Within non-SCC DFTB (tight binding), α-quartz silicon(IV) oxide (+3% strain along the [1-100] axis, no transverse cell relaxation) is found to have a ΔE vs. the undeformed cell of 2.675 meV atom⁻¹ and a longitudinal stress in uniaxial tension (+) or compression (−) of 2.429 GPa.
Within MACE-MPA-0 (machine-learned potential), Li4PCl (R-3m) ((0001) in-plane biaxial strain of +2%, no out-of-plane cell relaxation) is found to have a ΔE vs. the undeformed cell of 4.218 meV atom⁻¹ and an average in-plane stress (tensile positive) of 1.688 GPa.
delta-titanium(III) nitride (+2.4% biaxial strain parallel to (001)) was studied in GFN1-xTB (tight binding), where its ΔE vs. the undeformed cell equals 13.19 meV atom⁻¹ and its average in-plane stress (tensile positive) equals 8.114 GPa.
Within PBE, hafnium zirconium oxide (HfZr3O8) (P-4m2) (+2.25% shear deformation between [001] and [110]) is found to have a ΔE vs. the undeformed cell of 0.043 meV atom⁻¹ and a shear stress τ of 0.172 GPa.
Ti2Ta2Si3Ge (Pmm2) (+2.4% biaxial strain parallel to (001)) was studied in MACE-MPA-0 (machine-learned potential), where its ΔE vs. the undeformed cell equals 12.55 meV atom⁻¹ and its average in-plane stress (tensile positive) equals 5.267 GPa.
VB (Fm-3m) (-2.25% uniaxial strain along [110]) was studied in PBEsol (remark: doubtful: it includes the strain energy of another functional's geometry), where its ΔE vs. the undeformed cell equals 9.789 meV atom⁻¹.
Fe2Co3Ni intermetallic (Cm) (+1.5% biaxial strain parallel to (100)) was studied in SevenNet-0 (machine-learned potential), where its ΔE vs. the undeformed cell equals 2.344 meV atom⁻¹ and its average in-plane stress (tensile positive) equals 2.258 GPa.
alpha-iron sesquioxide (R-3c) (+1.5% biaxial strain parallel to (0001)) was studied in rigid-ion Morse (force field), where its ΔE vs. the undeformed cell equals 5.261 meV atom⁻¹ and its average in-plane stress (tensile positive) equals 5.834 GPa.
V2W3 (C2/m) (+3.6% uniaxial strain along [001], other dimensions held) was studied in PET-MAD-S 1.6 (machine-learned potential), where its ΔE vs. the undeformed cell equals 20.00 meV atom⁻¹ and its longitudinal stress in uniaxial tension (+) or compression (−) equals 11.50 GPa.
Hg2Zn3SeTe4 (Imm2) (+3% biaxial strain in the (001) plane) was studied in LDA (remark: doubtful), where its ΔE vs. the undeformed cell equals 8.061 meV atom⁻¹.
Cs2LiBiBr6 (Fm-3m) (+1% uniaxial strain along [111]) was studied in MACE-MPA-0 (machine-learned potential), where its ΔE vs. the undeformed cell equals 0.239 meV atom⁻¹ and its longitudinal stress in uniaxial tension (+) or compression (−) equals 0.206 GPa.
cubic caesium tin bromide (Pm-3m) ((111) in-plane biaxial strain of +2.4%, no out-of-plane cell relaxation) was studied in PET-MAD-S 1.6 (machine-learned potential), where its ΔE vs. the undeformed cell equals 6.913 meV atom⁻¹ and its average in-plane stress (tensile positive) equals 1.059 GPa.
Within LDA, GeY2Sb2Te7 (P3m1) (+3% biaxial strain parallel to (0001)) is found to have a ΔE vs. the undeformed cell of 13.10 meV atom⁻¹ and an average in-plane stress (tensile positive) of 2.202 GPa.
Within SevenNet-0 (machine-learned potential), lithium beryllium arsenide (LiBeAs) (P4/nmm) (+0.75% biaxial strain parallel to (110)) is found to have a ΔE vs. the undeformed cell of 0.154 meV atom⁻¹ and an average in-plane stress (tensile positive) of 0.190 GPa.
hafnium titanium nitride (Hf2Ti3N5) (Immm) (+0.8% biaxial strain parallel to (001)) was studied in CHGNet 0.3.0 (machine-learned potential), where its ΔE vs. the undeformed cell equals 1.077 meV atom⁻¹ and its average in-plane stress (tensile positive) equals 1.997 GPa.
Sn6SSe3Te2 (C2/m) (+1.2% biaxial strain in the (001) plane) was studied in r2SCAN, where its ΔE vs. the undeformed cell equals 2.032 meV atom⁻¹ and its average in-plane stress (tensile positive) equals 0.972 GPa.
Within PBE, SiGe (R-3m) (+2% strain along the [11-20] axis, no transverse cell relaxation) is found to have a ΔE vs. the undeformed cell of 4.117 meV atom⁻¹ and a longitudinal stress in uniaxial tension (+) or compression (−) of 2.931 GPa.
Within PET-OMat-S (machine-learned potential), FeCo5 intermetallic (P2/m) (+3.6% shear deformation between [010] and [001]) is found to have a ΔE vs. the undeformed cell of 3.145 meV atom⁻¹ and a shear stress τ of 2.496 GPa.
An atomically thin sheet of magnesium cadmium chloride (MgCdCl4) (uniaxial strain of +1% in the sheet plane, transverse to the shortest primitive vector) was studied in PET-MAD-S 1.6+D3(BJ) (machine-learned potential), where its ΔE vs. the undeformed cell equals 0.417 meV atom⁻¹ and its uniaxial stress (tension positive) equals 0.327 N/m.
trisilver arsenide (Ag3As) (Pmm2) (-1% biaxial strain parallel to (001)) was studied in PET-MAD-S 1.6 (machine-learned potential), where its ΔE vs. the undeformed cell equals 1.151 meV atom⁻¹ and its average in-plane stress (tensile positive) equals -1.065 GPa.
Within PET-OMAD-S (machine-learned potential), Cd4Ca4As3PCl4 (P-6m2) (+0.5% biaxial strain parallel to (0001)) is found to have a ΔE vs. the undeformed cell of 0.557 meV atom⁻¹ and an average in-plane stress (tensile positive) of 0.638 GPa.
Within CHGNet 0.3.0 (machine-learned potential), SnSiO4 (Cmmm) (+1% biaxial strain parallel to (001)) is found to have a ΔE vs. the undeformed cell of 2.203 meV atom⁻¹ and an average in-plane stress (tensile positive) of 3.396 GPa.
Within SevenNet-0 (machine-learned potential), B2 CoAl (Pm-3m) (+1.5% uniaxial strain along [111]) is found to have a ΔE vs. the undeformed cell of 2.135 meV atom⁻¹ and a longitudinal stress in uniaxial tension (+) or compression (−) of 3.759 GPa.
Within PET-OMat-S (machine-learned potential), α-NbPd3 (+2.4% biaxial strain parallel to (100)) is found to have a ΔE vs. the undeformed cell of 11.56 meV atom⁻¹ and an average in-plane stress (tensile positive) of 4.742 GPa.
Within PET-OMat-S (machine-learned potential), aluminum indium gallium sulfide (AlInGa2S6) (R3) (+3.6% shear deformation between [0001] and [1-100]) is found to have a ΔE vs. the undeformed cell of 1.034 meV atom⁻¹ and a shear stress τ of 0.473 GPa.
Within MACE-MPA-0+D3(BJ) (machine-learned potential), Bi4S3Te3 (R3m) ((0001) in-plane biaxial strain of +1%, no out-of-plane cell relaxation) is found to have a ΔE vs. the undeformed cell of 1.757 meV atom⁻¹ and an average in-plane stress (tensile positive) of 0.919 GPa.
Within SevenNet-0 (machine-learned potential), ZnSnO2 (Pm) (-0.75% biaxial strain in the (001) plane) is found to have a ΔE vs. the undeformed cell of 0.367 meV atom⁻¹ and an average in-plane stress (tensile positive) of -0.503 GPa.
sodium tantalum niobium oxide (Na2TaNbO6) (Amm2) (ε_[010] = +1.6%, uniaxial) was studied in PBE, where its ΔE vs. the undeformed cell equals 1.902 meV atom⁻¹ and its longitudinal stress in uniaxial tension (+) or compression (−) equals 3.054 GPa.
indium gallium magnesium oxide (InGaMgO4) (R3m) (+1.5% biaxial strain parallel to (0001)) was studied in PBEsol, where its ΔE vs. the undeformed cell equals 4.027 meV atom⁻¹ and its average in-plane stress (tensile positive) equals 3.813 GPa.
Within MACE-MPA-0 (machine-learned potential), BaCaNb2O6 (P4/mmm) (+5.4% shear strain between [001] and [110]) is found to have a ΔE vs. the undeformed cell of 4.885 meV atom⁻¹ and a shear stress τ of 2.148 GPa.
magnesium zinc oxide (MgZn4O5) (C2/m) (-1% biaxial strain parallel to (001)) was studied in PBEsol, where its ΔE vs. the undeformed cell equals 1.738 meV atom⁻¹ and its average in-plane stress (tensile positive) equals -2.924 GPa.
Within PBE, Sr2MgWO6 (I4/m) (+1.6% uniaxial strain along [001], other dimensions held) is found to have a ΔE vs. the undeformed cell of 2.189 meV atom⁻¹ and a longitudinal stress in uniaxial tension (+) or compression (−) of 3.310 GPa.